Computed values

TlKBr4 (No. 52) by r2SCAN+rVV10 => mean Bader basin volume (K) 21.6 Å³, mean Bader basin volume (Tl) 23.6 Å³, mean Bader basin volume (Br) 40.7 Å³
MgRhF6 (P312) by r²SCAN => mean Bader basin volume (Mg) 4.6 Å³, mean Bader basin volume (Rh) 10.3 Å³, mean Bader basin volume (F) 13.0 Å³
CuPdMn2Sb2 (No. 160) by r²SCAN => mean Bader basin volume (Mn) 13.8 Å³, mean Bader basin volume (Pd) 20.3 Å³, mean Bader basin volume (Cu) 15.3 Å³, mean Bader basin volume (Sb) 26.7 Å³
AmCl3·6H2O (No. 13) by r2SCAN+rVV10 => mean Bader basin volume (Am) 17.6 Å³, mean Bader basin volume (O) 17.4 Å³, mean Bader basin volume (H) 2.1 Å³, mean Bader basin volume (Cl) 32.4 Å³
SnPd2Sr (No. 166) by r²SCAN => mean Bader basin volume (Sr) 20.4 Å³, mean Bader basin volume (Pd) 24.8 Å³, mean Bader basin volume (Sn) 26.1 Å³
Ru2MnScC (No. 123) by r²SCAN => mean Bader basin volume (Sc) 10.1 Å³, mean Bader basin volume (Mn) 11.7 Å³, mean Bader basin volume (Ru) 17.9 Å³, mean Bader basin volume (C) 8.4 Å³
Ca2Ni4RhGe3 (P-4m2) by r²SCAN => mean Bader basin volume (Ca) 12.8 Å³, mean Bader basin volume (Ni) 14.8 Å³, mean Bader basin volume (Rh) 19.2 Å³, mean Bader basin volume (Ge) 18.5 Å³
SnNiBi2O6 (No. 14) by r2SCAN+U => mean Bader basin volume (Bi) 16.8 Å³, mean Bader basin volume (Ni) 9.0 Å³, mean Bader basin volume (Sn) 9.7 Å³, mean Bader basin volume (O) 12.4 Å³